{"formula": "cubic LaF3", "sg": "Fm-3m", "xc": "DD-RSH-CAM with spin-orbit coupling", "computed band gap [eV]": 11.06, "experiment": "LaF3 (P-3c1): band gap 10.0 eV (approximate)"}
{"formula": "rhombohedral Ti3VN4", "sg": "R-3m", "xc": "r²SCAN", "computed band gap [eV]": 0.00}
{"formula": "L21 Rh2MnSi", "xc": "r²SCAN", "computed band gap [eV]": 0.00}
{"formula": "orthorhombic Cr2Ge", "sg": "Cmcm", "xc": "r²SCAN", "computed band gap [eV]": 0.00}
{"formula": "triclinic NiSO3·5H2O", "sg": "P1", "xc": "r2SCAN+rVV10", "computed band gap [eV]": 3.46}
{"formula": "monoclinic K9Co7O16", "sg": "P2", "xc": "HSE06", "computed band gap [eV]": 2.33}
{"formula": "orthorhombic BaTe", "sg": "Cmcm", "xc": "HSE06", "computed band gap [eV]": 1.98}
{"formula": "BiNi2ScO6", "sg": "R3", "xc": "r2SCAN+U", "computed band gap [eV]": 1.52}
{"formula": "cubic Ba2BiGaO6", "sg": "Fm-3m", "xc": "HSE06", "computed band gap [eV]": 0.31}
{"formula": "triclinic Y2TaS5", "sg": "P-1", "xc": "r2SCAN+rVV10", "computed band gap [eV]": 0.75}
{"formula": "tetragonal Pd2S", "sg": "I4_1/amd", "xc": "r2SCAN+rVV10", "computed band gap [eV]": 0.00}
{"formula": "cubic TaFeRuSi", "sg": "F-43m", "xc": "r²SCAN", "computed band gap [eV]": 0.00}